1. CsRbGeI<sub>4</sub> [I4mm, no. 107]: r²SCAN+rVV10 calculated energy band gap 1.01 eV
2. ilmenite-type CoMnO<sub>3</sub>: r²SCAN+U average QTAIM atomic volume of Co 8.9 Å3, average QTAIM atomic volume of Mn 6.7 Å3, average QTAIM atomic volume of O 11.0 Å3
3. Mg4PdGa3 [P4/mmm]: r²SCAN magnitude of the Pd quadrupole coupling constant 14.0 MHz, max. NQR freq. (Pd) 4.19 MHz
4. Rb<sub>3</sub>KFe<sub>2</sub>O<sub>8</sub> [P-3m1, no. 164]: r²SCAN+U ΔE<sub>f</sub> -1.39 eV/atom